{"compound": "Y3Os", "space_group": "#62", "method": "DFT-r2SCAN", "energy of formation [eV per atom]": -0.24}